Calculated properties

With RPBE, we obtain for a single Zr adatom at a B step (with a triangular microfacet) of Pd(111) (remark: the same calculation in r2SCAN+rVV10 missed its lab check on metal adatoms; the adatom is metastable, as it's lower once it enters or rearranges the surface; the slab's magnetism may be an artefact) an adsorption energy at the step's foot, from the free atom (negative if bound) of -7.777 eV.